Simulation summary

Ca2Ir12Si7 (space group P-6, #174) was studied in DFT (r2SCAN), where its shear modulus equals 94.5 GPa, its Young's modulus equals 250 GPa, its Poisson ratio equals 0.32, its density equals 13.7 g/cm³, its hydrostatic bulk modulus equals 237 GPa and its universal anisotropy index equals 0.37.

Within DFT (r2SCAN), LaAg6Al2 (space group P4/mmm) is found to have a shear modulus of 26.1 GPa, a Young's modulus of 71.2 GPa, a Poisson ratio of 0.36, a density of 7.87 g/cm³, a hydrostatic bulk modulus of 85.7 GPa and a universal anisotropy index of 3.4.

Within DFT (r2SCAN), Mn3Pt5 (space group Cmmm, #65) is found to have a shear modulus of 90.4 GPa, a Young's modulus of 236 GPa, a Poisson ratio of 0.30, a density of 15.9 g/cm³, a hydrostatic bulk modulus of 200 GPa and a universal anisotropy index of 0.52.

La5Mg6Sr (space group Immm, #71) was studied in DFT (r2SCAN), where its shear modulus equals 19.0 GPa, its Young's modulus equals 47.3 GPa, its Poisson ratio equals 0.24, its density equals 3.97 g/cm³, its hydrostatic bulk modulus equals 30.7 GPa and its universal anisotropy index equals 2.9.